First-principles data

Sc2Cu2Sn [Cmmm] by DFT-r2SCAN => energy of formation -0.46 eV per atom
tetragonal Au12 Cr1 In3 [P4/mmm, tetragonal], Cd_In center (site 1 of 2), 1 in 6 by DFT-r2SCAN => substitution energy -0.15 eV
tetragonal Ni2 P2 Sc1 [I4/mmm, tetragonal] by DFT-PBEsol (remark: without LO-TO splitting) => top optical phonon 498 cm⁻¹
Ga3Al5P7As [R3m], Sn substituting for Ga (site 1 of 3), 1 in 9 by DFT-r2SCAN => computed widest gap near the Fermi level 1.561 eV, computed gap between filled and empty levels 0.000 eV
triclinic ordered Cu2CdSiTe2.5S1.5 [P1, triclinic] by HSE12s => computed band gap 1.26 eV
orthorhombic Ni1 P1 Sc1 [Pnma, orthorhombic], (001) surface plane, 3.5 Å film by DFT-r2SCAN => density of states within about 0.2 eV of the Fermi level 0.728 states/eV per atom
Co1 Rh2, (0001) thin film, about 13 Å thick ({111} on the underlying cubic axes), with Ag for the outermost Rh by MS-PBEl (remark: doubtful) => net moment 0.84 μB per atom
monoclinic Sn1 Te5 [P2/m, monoclinic], (100) surface plane, 5.5 Å film by DFT-PBEsol => ionization potential 5.58 eV